Computed values

When F1 O3 Pb1 Ta1 (space group #14) is calculated with HSE, the calculated least direct gap is 4.77 eV.

When O2 Pd1 (space group #58) is calculated with r²SCAN, the bulk modulus is 208 GPa.

When Bi1 Pb1 Sb1 Te1 (space group #160) is calculated with r²SCAN, the bulk modulus is 30 GPa.

When As2 Ga2 Na1 (space group #166) is calculated with r2SCAN, from the Fermi surface, the mean plasma frequency is 2.47 eV.

We ran r²SCAN on Ti2MoSi2N6 (space group P63/mmc) and found that its ratio of the second-greatest to the greatest of the three principal plasma energies is 1, its share of sunlight that a flat surface absorbs is 64 %, its transmittance of daylight through a film 200 nm thick is 4 %, its plasmonic quality −ε1/ε2 at 555 nm is 0.00, its reflectance at 555 nm is 17 % and its contrast of the reflectance between polarisations at 555 nm is 2 points.

We ran r²SCAN on the (411) surface plane of Hf3 P4 (space group #220) and found that its surface energy is 1.15 J/m2.

When BaSnIr2O6 (space group C2/m) is calculated with HSE, the frequency of the strongest Raman line in HSE06 is 585 cm⁻¹, the scattering efficiency of the strongest Raman line above 50 cm⁻¹ in HSE06 is 711.7 10⁻⁹ per cm and steradian, the scattering efficiency of all the Raman lines above 50 cm⁻¹, longitudinal ones aside, in HSE06 is 939.2 10⁻⁹ per cm and steradian, the share of the strongest Raman line in the spectrum's area, in HSE06 is 76 % and the highest vibration at Γ, without the longitudinal shift, in HSE06 is 585 cm⁻¹.

When Ag1 N1 Te1 Th1 (space group #129) is calculated with r2SCANh, the calculated band gap is 2.19 eV.

When Ca2 Pb1 S3 (space group #164) is calculated with r2SCAN+rVV10, averaged at 300 K, the mean hole mass is 0.48 mₑ.

When K1 P1 S2 (space group #9) is calculated with r2SCAN+rVV10, the volume is 26.4 Å³/atom.

When the (110) surface plane of Co2 Se4 Zn1 (space group #227) (no spin) is calculated with r2SCAN+rVV10 (remark: may be polar), the surface energy is 1.03 J/m2.

When Ta4InSnB4 (space group P-6m2) is calculated with Meep, on r2SCAN, the contrast of the mask's dense lines is 94.3 % and the mask's difference in best focus between two pitches is 7.0 nm.